According to r2SCAN+D3(BJ)-ATM, a neutral Se vacancy (site 3 of 9) in Hf4ZrSSe9 (P3m1) (45-atom cell, from the pure elements) (remark: doubtful: it includes the strain energy of another functional's geometry) has a ΔEf of 4.10 eV.
At the r2SCAN+D3(BJ)-ATM level, a neutral Al-on-P antisite defect (Al_P) (next to 4 Al) in GaAl₅P₂As₄ (No. 156) (relative to the pure elements, supercell of 48 atoms) (remark: doubtful: it includes the strain energy of another functional's geometry) shows a ΔEf of 4.31 eV.
At the r2SCAN level, a neutral S-on-Te antisite defect (S_Te) (next to 1 Ga and 2 In) in In₂Ga₂STe₅ (No. 8) (relative to the pure elements, supercell of 30 atoms) shows a ΔEf of -0.54 eV.
At the OFR2 level, a neutral K vacancy (V_K) in KCd₄As₃ (No. 166) (relative to the pure elements, supercell of 32 atoms) (remark: doubtful: it includes the strain energy of another functional's geometry) shows a ΔEf of 2.32 eV.
At the SevenNet-0 (machine-learned potential) level, a neutral P self-interstitial (Pᵢ) in Ca₄GaP (No. 123) (relative to the pure elements, supercell of 24 atoms) shows a ΔEf of -1.07 eV.
At the MS-PBEl level, a neutral Br-on-Ag antisite defect (Br_Ag) (4-fold site) in CsAgBr₂Cl (No. 139) (relative to the pure elements, supercell of 30 atoms) (remark: doubtful: it includes the strain energy of another functional's geometry) shows a ΔEf of 1.71 eV.
At the r2SCAN level, a neutral C vacancy (V_C) in hafnium indium carbide MAX phase (No. 194) (relative to the pure elements, supercell of 32 atoms) shows a ΔEf of 3.86 eV.
According to PET-MAD-S 1.6 (machine-learned potential), a neutral Ti-on-Mo antisite defect (Ti_Mo) (site 1 of 5) in Ti₂VMo₅N₄ (No. 25) (relative to the pure elements, supercell of 24 atoms) has a ΔEf of -1.85 eV.